With HISS, we obtain for V_O near the a-ZrO2/a-Al2O3 interface (d = 1.9 Å from interface 1 into a-Al2O3, local coordination 3 × Al) (remark: one site in one model; one charge is only metastable; includes a wider rearrangement of the stack; not converged with the cell's size; a lower structure may be missing; the same calculation in HSE06 missed its lab check) a +2/+1 trap level above the valence band edge of amorphous ZrO2 of 6.90 eV.